freestanding (1̄11)-oriented monoclinic HfO₂ (P21/c) thin film with a thickness of 6 cation layers, adsorbate-free, 1 Ca substituted for Hf and 1 O removed per 44 Å² cell, Ca one cation layer below the outermost
functional: one-shot HSE06 on r²SCAN+rVV10 orbitals and geometries
remark: the same calculation in r2SCAN+rVV10 missed its lab check
segregation energy from the film's middle (negative if favorable): -0.311 eV per Ca